| compound | system | method | remark | ¹¹⁵In nuclear quadrupole coupling constant (C_Q) [MHz] |
|---|---|---|---|---|
| amorphous InGaZnO4 (cooled at 270 K/ps) | In atom (bonded to 5 O at 2.03 to 2.42 Å), defect-free, quenched sample 3 | LAK on r2SCAN geometries | such values missed their lab check, which had only other elements; a learned potential made the glass | 231 |